Calculated properties

Formula; Symmetry; System; Theory; Remark; Result
cubic BN; -; migration of the Mn interstitial, path: the lowest for long-range travel, charge +2; r2SCAN meta-GGA; "a change of spin could lower the barrier; not checked against measurements"; migration barrier 2.78 eV
Hf; P63/mmc; Be migration by the vacancy mechanism, on Hf's site, paired with a vacancy of Hf; r2SCAN meta-GGA; not checked against measurements; "migration energy in the (001) plane 0.90 eV; upper limit on the migration energy for diffusion in all three dimensions 1.04 eV; energy of the highest solute–vacancy exchange transition state above the lowest-energy solute–vacancy pair 0.90 eV; vacancy–solute binding energy, positive for attraction 0.00 eV"
single Si vacancy at the Si-terminated (021) surface of C49 TiSi2; -; lowest-energy surface reconstruction found within the (1×1) cell; DFT (PBEsol); "the same calculation in r2SCAN missed its lab check on pure metals' adatoms; its lowest form is 2 × Si vacancy plus Si adatom; a lower path may exist; may depend on the cell's size; uses lower magnetic states in which it wasn't relaxed"; "activation energy for migration across [100] 1.32 eV; activation energy for diffusion perpendicular to [100] (formation + migration), stoichiometric crystal at 300 °C 1.50 eV; energy barrier for migration transverse to [100] from the lowest metastable minimum on the path 1.18 eV"
Ru2Al3; I4/mmm; vacancy-assisted Be migration, substituting for Al, as a complex with a vacant Al site; RPBE on r2SCAN geometries; "not checked against measurements; activation energies built on it missed their lab check"; "migration energy in the (001) plane 0.85 eV; upper limit on the migration energy for diffusion in all three dimensions 3.21 eV; energy of the highest solute–vacancy exchange transition state above the lowest-energy solute–vacancy pair 0.85 eV"